Calculated properties

formula  symmetry  method  result
Ga2Sr3P4  C2/c  r²SCAN  hole effective mass at 3° from the c axis 0.22 m_e; effective hole mass parallel to b 0.86 m_e; m_h* (3° from a*) 0.91 m_e
GaRu6Nb5  C2/m  r²SCAN  ε_1 at 633 nm 11; imaginary part of the relative permittivity at 633 nm 33
Rb2Cd3(SO4)3(OH)2·2H2O  Cmc21  r²SCAN  energy above hull (E_hull) 12 meV per atom; cohesive energy 3.93 eV per atom; D_calc 3.75 g cm⁻³
CrMoTa4  P4/mmm  r²SCAN  Ta 5d electron count per atom (filled states) 4.0; mean energy of the filled tantalum 5d states measured from the Fermi level -1.97 eV; Mo 4d electron count per atom (filled states) 5.4; mean energy of the filled molybdenum 4d states measured from the Fermi level -2.00 eV; Cr 3d electron count per atom (filled states) 5.2; mean energy of the filled chromium 3d states measured from the Fermi level -1.41 eV
C5H4N2O5Pb  P21/c  HSE  calculated lowest direct bandgap 4.56 eV; calculated band gap with SOC 4.52 eV; calculated direct gap E_g,dir with spin-orbit coupling included 4.52 eV
Cs2S2  Immm  r²SCAN+rVV10  Pugh's ratio B/G 5.64; compressional wave velocity 2.35 km s⁻¹; S-wave velocity V_S 0.89 km s⁻¹; mean sound velocity v_m 1.01 km s⁻¹; Debye temperature 87 K; theoretical minimum κ_L 0.19 W m-1 K-1
AlGaCa  P4/nmm  r²SCAN  Ga 4s electron count per atom (filled states) 1.3; mean energy of the filled gallium 4s states measured from the Fermi level -6.26 eV; Ga 4p electron count per atom (filled states) 2.9; mean energy of the filled gallium 4p states measured from the Fermi level -2.58 eV; Al 3p electron count per atom (filled states) 2.2; mean energy of the filled aluminum 3p states measured from the Fermi level -4.05 eV
CNS3BrAsF6  P-1  r²SCAN+rVV10  F 2p electron count per atom (filled states) 5.6; occupied F 2p band centre relative to the VBM -4.74 eV